Calculated properties

At the RPBE level, grain-boundary diffusion of Ti along the (11-24)[1-100] symmetric tilt boundary of hcp Ru (remark: the same calculation in r2SCAN missed its lab check) shows a ΔE for moving the solute from its most stable bulk Ru site to the segregation site (negative = downhill) of -0.38 eV.